Simulation summary

| formula | space group | system | theory | result |
|---|---|---|---|---|
| CoO14Pa4Y2 | C2/m, no. 12 | - | r²SCAN+U | calculated band gap 3.25 eV |
| Mn2MoN4 | Fd-3m, no. 227 | - | r2SCAN | volume 10.6 Å³ per atom |
| AlRh3 | Pm-3m, no. 221 | - | r2SCAN | net magnetic moment 0.00 μB per atom |
| sulvanite-type Cu3TaTe4 | - | - | DD-r²SCANH with spin-orbit coupling | calculated band gap 1.70 eV |
| AsCl7 | R3m, no. 160 | - | r²SCAN+rVV10 | density 1.45 g/cm³; energy above competing phases 102 meV/atom; cohesive energy 1.98 eV/atom |
| cubic perovskite RbMgF3 | Pm-3m | - | the Bethe-Salpeter equation (on r²SCAN's bands) | binding energy of the lowest singlet exciton by the Bethe-Salpeter equation 1.402 eV; height of the first bright exciton above the lowest singlet 0.000 meV; total oscillator strength of the first bright exciton 16.44 per nm³; best-polarised oscillator strength of the first bright exciton 16.4 per nm³; height of the lowest singlet exciton above the lowest triplet 268.9 meV |
| B7Mg2Ni20 | Fm-3m, no. 225 | - | r2SCAN | net magnetic moment 0.00 μB per atom |
| N2Na2Th | P-3m1, no. 164 | - | r2SCAN | formation energy -0.87 eV per atom |
| Nb4O5 | P42/nmc, no. 137 | - | r2SCAN | net magnetic moment 0.00 μB per atom |
| LiTl2IrF6 | P-3m1 | - | HSE06 | calculated band gap 3.94 eV |
| CuS6V3 | R3, no. 146 | - | r2SCAN | largest atomic moment 1.33 μB; magnetisation 0.26 T; size of the spin polarisation at Fermi level 100 %; lead of parallel spins over the best other order 6 meV per magnetic atom |
| CMoTa | Pna21, no. 33 | without spin polarization | r2SCAN | shear modulus 154 GPa; Young's modulus 393 GPa |